- Mn2CoZn in P4mm: PET-OMat-S (machine-learned potential) G_VRH 66.78 GPa, aggregate Young's modulus Y (VRH) 161.8 GPa, elastic stiffness constant C11 145.1 GPa, elastic stiffness constant C12 72.84 GPa, elastic stiffness constant C13 74.43 GPa, elastic stiffness constant C33 113.6 GPa
- AuIn2AsTe2 in I-4m2: r²SCAN ρ 6.601 g/cc, ⟨d_NN⟩ 2.700 Å, a-axis lattice constant 4.465 Å, lattice constant c 19.10 Å, average Au-site bond length (4 nearest neighbors) 2.727 Å
- InAl2GaSb4 in I-4: HSE06 calculated band-gap energy 1.3 eV
- NaICl in P1: HISS calculated band-gap energy 3.4 eV
- TlMgRhI6 in P312: r2SCAN-L electron band mass 0.92 m0
- Ba2ScLiO4 in P4/mmm: r2SCAN+D3(BJ)-ATM direction-averaged hole mass m_h (harmonic mean) 0.964 m0
- Cs2MgTiTe4 in I-42m: PBEsol static dielectric constant 9
- LaAlCO in P63mc: GW (G0W0@HSE06) calculated band-gap energy 2.2 eV
- LaNiSb in F-43m: PBEsol direction-averaged hole mass m_h (harmonic mean) 0.261 m0, G_VRH 41.33 GPa, aggregate Young's modulus Y (VRH) 107.3 GPa, elastic stiffness constant C11 196.8 GPa, elastic stiffness constant C12 34.92 GPa
- Ag2ZnPbS4 in I-4, -1.5% (001) biaxial strain, out-of-plane dimension fixed: HSE06 calculated E_g^dir 0.826 eV, strain energy E_s 4.175 meV per atom, average in-plane stress (σ_xx + σ_yy)/2 (tensile > 0) -1.924 GPa
- CaAuCuGe2 in I-4m2: BLYP mean atomic volume 21 Å^3/atom
- InAl2Sb3 in Pmn2_1: PET-OMAD-S (machine-learned potential) mean atomic volume 31 Å^3/atom